formula	space group	case	theory	remark	V/N [Å³/atom]
Al7P2As3Sb2	Cm, #8	-	DFT-r2SCAN	-	24
Y3NiIn5	P-62m	-	r2SCAN-L	-	24
Na2CsAs	R-3m, #166	-	DFT-HSE06	-	35
nitrosyl fluoride	P212121, #19	-	SevenNet-0+D3(BJ) (machine-learned potential)	doubtful: it relaxed to a cell whose proportions differ from the given one's by over 8%	16
Sr3TiGeO7	I4mm	-	rigid-ion Morse (force field)	-	13
WMoGe4	Cmmm, #65	at a pressure of 12 GPa	DFT-PBEsol	-	14
MgAsP	C222	-	MACE-MPA-0 (machine-learned potential)	-	23
divanadium nitride	P42/mnm, #136	-	WC	-	11
Ta3Ti3C4	P3m1, #156	-	MACE-MPA-0 (machine-learned potential)	-	13
Ni2Cu2RhTi	Imm2, #44	-	PET-OMat-S (machine-learned potential)	-	12
AlIn5P5Sb	P3m1, #156	uniaxially strained by +1% along [1-100]	DFT-PBEsol	-	26
PtIr2Zr	P4/mmm, #123	-	DFT (LDA)	-	15
AlNiTa6	Pm-3, #200	-	DFT-r2SCAN	-	17
GaAl3P4S12Se4	P1, #1	-	SevenNet-0+D3(BJ) (machine-learned potential)	-	22
Mo2NbSnS8	Amm2	-1.6% uniaxial strain along [001]	rVV10	-	20
SrPbMo2O8	I-4	+0.8% uniaxial strain along [001]	DFT-HSE06	-	15